Computed values

Task: estimate the SevenNet-l3i5 (machine-learned potential) result for NbTaSi3C5 in P3m1.
Answer: bulk modulus B0 193 GPa

Q: What does optPBE-vdW give for CuCoAs in F-43m?
A: The bulk modulus B0 is 127 GPa.